DFT results

Compound & Space group & Case & Theory & Remark & Result \\
\hline
Ge7 Sn1 Te8 & R3m & - & HSE06 with spin-orbit coupling & - & bandgap calculated using HSE06 with SOC 0.50 eV; VBM spin splitting (HSE06) 14 meV; HSE06 k-linear spin-splitting coefficient at the VBM 0.71 eV Å; Rashba contribution to the spin texture at the valence band edge (HSE06) 100 %; single-axis spin fraction at the valence band edge in HSE06 50 %; overall single-axis fraction of the VBM spin texture (HSE06) 50 % \\
F1 Li1 N8 Si4 Sr4(100) & P4nc & - & DFT-r2SCAN & may be polar & γ$_{surf}$ 1.6 J/m2 \\
Ce1 Pd2 Sn3 & Pbcm & - & DFT-r2SCAN & - & formation energy -0.7 eV/atom \\
L12 Ni$_3$Cu & - & - & DFT-r2SCAN & - & compression modulus 206 GPa \\
Bi3 S6 Sb1 & P2$_1$/m & - & DFT-r2SCAN & - & D$_{calc}$ 6.02 g cm⁻³; energy relative to competing phases 2 meV/atom; cohesive energy 3.09 eV/atom \\
Cu2 V1 & I4/mmm & - & DFT-r2SCAN & - & magnetic moment per atom 0.0 Bohr magnetons per atom \\
tetradymite (Bi$_2$Te$_2$S) & - & (0001) surface & r2SCAN+rVV10 & - & depth of the conduction band minimum below the vacuum level in semilocal DFT 4.63 eV; semilocal ionization energy 5.24 eV \\
Pt2 Y5(111) & C2/c & - & DFT-r2SCAN & - & work function φ 2.8 eV \\